Simulation summary

Formula; Space group; Case; Theory; Remark; Result
TaN; P63/mmc; -; PBE; without LO-TO splitting; maximum zone-center phonon frequency (no LO-TO splitting) 652 cm-1
PtCo2Al6; P4/mmm; -; PBE; -; electronic DOS in a window of about ±0.2 eV centered on the Fermi energy 0.513 states/eV per atom
LaYAl2O6; R32; under uniaxial strain of -0.5% in the [0001] direction; HSE06@PBE; -; calculated band-gap energy 6.69 eV
MoPd2NiGe2; P-4m2; -2.4% biaxial strain parallel to (100); r2SCAN; doubtful: the cells may differ in a second way, such as a distortion that only some of them made, so their differences needn't come from the stated change; "electronic DOS in a window of about ±0.2 eV centered on the Fermi energy 0.973 states/eV per atom; E_strained − E_unstrained 7.045 meV/atom"
InAlPAs; Pm; +3% strain along the [010] axis, no transverse cell relaxation; PET-OMAD-S+D3(BJ) (machine-learned potential); -; "E_strained − E_unstrained 7.492 meV/atom; σ_uniaxial (tensile > 0) 3.376 GPa"
NbVSi2; Pmmm; -; PBEsol; -; ΔHf -0.36 eV per atom
GaBAsSb; R3m; -; LDA; -; atomic volume 19.1 Å3/atom
Cs4HFBr2; Cmmm; fixed Cs4HFI2 cell; PBE; -; "mean NN distance 3.269 Å; average of the 14 shortest interatomic distances from the Br site 4.185 Å"
SnGe3Se4; Pm; -; GLLB-SC; -; direction-averaged hole mass mh (harmonic mean) 0.401 m_e
TiNiSi2; P4/mmm; -; PBEsol; -; lowest optical phonon frequency at Γ (imaginary shown as negative) 60.46 cm-1
HfZrSn2O8; P2; -; TPSS; doubtful: it includes the strain energy of another functional's geometry; ΔHf -2.65 eV per atom
half-Heusler VNiSb; -; -; PBEsol; -; ΔHf -0.13 eV per atom